Calculated properties

r²SCAN predicts that V2MoSn (Ama2) (-1.5% biaxial strain in the (010) plane) has an atomic volume of 15.3 Å^3/atom.
GGA-PBEsol predicts that tetragonal CsPdC₂N₂Br (I4/mmm) has an atomic volume of 24.7 Å^3/atom.
r2SCAN+rVV10 gives tetragonal AgFeRh₄Al₂ (P4/mmm) an atomic volume of 13.7 Å^3/atom.
GGA-PBEsol predicts that MnNi6Cd (P-6m2) has an atomic volume of 11.7 Å^3/atom.
rev-vdW-DF2 gives monoclinic ordered Ti₀.₇₅Zr₀.₂₅S₀.₇₅Se₁.₂₅ (Cm) an atomic volume of 21.4 Å^3/atom.
SevenNet-l3i5 (machine-learned potential) predicts that rhombohedral Sn₃Be₂Se₃Te₂ (R3m) (under 4 GPa pressure) has an atomic volume of 23.7 Å^3/atom.
GGA-PBEsol predicts that cubic H₈N₂ClF (F-43m) (under 5 GPa pressure) has an atomic volume of 6.7 Å^3/atom.
DFT-LDA gives PbCdSeTe (P-4m2) an atomic volume of 35.0 Å^3/atom.
PET-OMat-S (machine-learned potential) gives Co2Ir6Ni (Fmmm) an atomic volume of 13.4 Å^3/atom.
PET-OMAD-S (machine-learned potential) gives tetragonal NbVO₅ (P4/nmm) (+1% [001] uniaxial strain) an atomic volume of 13.5 Å^3/atom.
SCAN predicts that MgBi2O6 (P-421m) has an atomic volume of 13.1 Å^3/atom.
r²SCAN predicts that cubic VPt₇ (Fm-3m) has an atomic volume of 15.2 Å^3/atom.